Simulation summary

the reaction CCCHCO* → CHCC* + CO* on Ru(10-11) | RPBE//rev-vdW-DF2 | barrier height from the adsorbed reactant to the transition state 0.27 eV
reaction Mo(CH2CHCH2)Cp(CO)* → Mo(CH2CHCH2)(CO)* + (Cp)* on Mo(111) | RPBE//rev-vdW-DF2 (remark: DFT didn't follow the whole path) | barrier height from the adsorbed reactant to the transition state 0.41 eV
loss of one H atom from adsorbed CH3CH2CH3 to the Al/Co-terminated CoAl(110) surface, leaving CH3CH2CH2* and H* | rev-vdW-DF2 (remark: this method missed its lab check) | barrier height from the adsorbed reactant to the transition state 0.61 eV | Ea,app (from the gas-phase reactant) 0.26 eV
the reaction AlHCl2* → AlCl2* + H* on Rh(111) | r2SCAN+rVV10//rev-vdW-DF2 (remark: the same calculation in rev-vdW-DF2 missed its lab check; the slab's lower magnetic state isn't used) | barrier height from the adsorbed reactant to the transition state 0.03 eV | Ea,app (from the gas-phase reactant) -3.29 eV
surface reaction AlH3(N(CH3)3)(ads) → AlH3(ads) + N(CH3)3(ads) on Cu(111) | rev-vdW-DF2 (remark: this method missed its lab check; it probably has a faster way to split) | barrier height from the adsorbed reactant to the transition state 0.74 eV | Ea,app (from the gas-phase reactant) -0.81 eV
the reaction BN* → B* + N* on Ni/Si-terminated NiSi(111) | RPBE//rev-vdW-DF2 (remark: the barrier may be far too high, as the path may not begin at the reactant's lowest pose) | barrier height from the adsorbed reactant to the transition state 1.52 eV
the reaction cyclo[CH(SiCl)CHCHCHCH]* → (Cp)* + SiCl* on Si-terminated hexagonal MoSi2(10-11) | r2SCAN+rVV10//rev-vdW-DF2 (remark: the same calculation in rev-vdW-DF2 missed its lab check) | barrier height from the adsorbed reactant to the transition state 0.97 eV
the reaction SiH4* → SiH3* + H* on Ni-terminated δ-Ni2Si(100) (axes b < a < c) precovered with 1.9 (EtCp) per nm², 1.57 nm² cell | rev-vdW-DF2 (remark: this method missed its lab check on clean surfaces' barriers; it may split as it lands; the top lies below the separated reactants or products) | barrier height from the adsorbed reactant to the transition state 0.04 eV